First-principles data

Within rSCAN, CoK2NiO4 in P-3m1 is found to have a largest spin moment on one atom of 3.064 μB. Within DFT-LDA, B1 cesium iodide is found to have a static dielectric constant of 5.1. Experiment gives CsI (Pm-3m) a static permittivity of 6.59. Within RPBE, Zr3Ta2Si3 in P63/mcm is found to have a computed band gap of 0.00 eV. AgNO3 in R-3c was studied in r2SCAN meta-GGA, where its hole mass (harmonic mean over directions) equals 2.350 m_e. Within DFT (PBEsol), ordered W0.5Mo0.5B in I-4m2 is found to have a computed band gap of 0.00 eV. Within r2SCAN meta-GGA, Ga3Y in Pm-3m (remark: doubtful) is found to have a mean Fermi velocity of 8.037 10⁵ m/s. beryllium (Be) in P63/mmc (-0.8% biaxial strain in the (0001) plane) was studied in DFT (PBEsol), where its strain normal to the (0001) plane equals 0.003 %. InGaSe2 in R3m was studied in PET-OMAD-S+D3(BJ) (machine-learned potential), where its formation energy equals -0.45 eV per atom. Within DFT (PBEsol), ordered Mo0.5W0.5O3 in Amm2 (-1.6% biaxial strain in the (001) plane) is found to have a volume of 13.8 Å³ per atom. AgCo6 in P-3m1 was studied in DFT-LDA (remark: doubtful: it includes the strain energy of another functional's geometry), where its formation energy equals 0.19 eV per atom. B2 W0.5Mo0.5 was studied in DFT (PBE), where its density of states within about 0.2 eV of the Fermi level equals 0.520 states/eV per atom, its mean Fermi velocity equals 6.226 10⁵ m/s, its Drude plasma energy (mean over directions) equals 7.363 eV and its resistivity times mean free path, ρλ (mean over directions) equals 7.346 10⁻¹⁶ Ω m². N4Si2Zr in P21/m was studied in DFT-LDA, where its computed smallest direct gap equals 1.799 eV. BiO6Pb2Ta in P4/mmm was studied in DFT (PBE), where its density of states within about 0.2 eV of the Fermi level equals 0.174 states/eV per atom. Within SevenNet-l3i5 (machine-learned potential), Ge2Si6TaW3 in C2/m is found to have a bulk modulus of 213 GPa. HfTaV4 in R-3m (-4.5% biaxial strain in the (11-20) plane, other dimensions held) was studied in DFT (PBE) (remark: doubtful), where its density of states within about 0.4 eV of the Fermi level equals 1.295 states/eV per atom. Cd3S2Te in P3m1 was studied in DFT-LDA, where its elastic constant C44 equals 11.97 GPa, its Poisson's ratio (Hill average) equals 0.395, its longitudinal speed of sound in a polycrystal equals 3.901 km/s, its transverse speed of sound in a polycrystal equals 1.625 km/s and its elastic Debye temperature equals 183.8 K. Cl8S2Sb2Zn3 in C2/m was studied in DFT (PBEsol), where its volume equals 23.2 Å³ per atom. Within HSE06 hybrid DFT, GeMg4O8Sn in P2/m is found to have a computed band gap of 4.90 eV. Within DFT (PBE), β-mercury sulfide (remark: doubtful: it includes the strain energy of another functional's geometry) is found to have a formation energy of -0.18 eV per atom. In the lab, HgS (F-43m) shows a formation enthalpy of -54 kJ/mol (β, cubic). CaFeGa9 in P63/mmc was studied in DFT (PBE), where its lattice constant a equals 7.583 Å and its lattice constant c equals 8.021 Å. Within PBE+D3(BJ), Hg2BiBr in R-3m is found to have a density of states within about 0.2 eV of the Fermi level of 0.472 states/eV per atom and a mean Fermi velocity of 6.087 10⁵ m/s. Within DFT (PBE), CuFeMn2O6 in R3 (remark: doubtful: it includes the strain energy of another functional's geometry) is found to have a formation energy of -1.38 eV per atom. Within DFT (PBEsol), ordered ZnS0.2Se0.8 in R3m (+1% biaxial strain in the (0001) plane) is found to have an electron effective mass of 0.10 electron masses. Within DFT (PBE), AsNaZn in P4/nmm (remark: doubtful: it includes the strain energy of another functional's geometry) is found to have a formation energy of -0.41 eV per atom.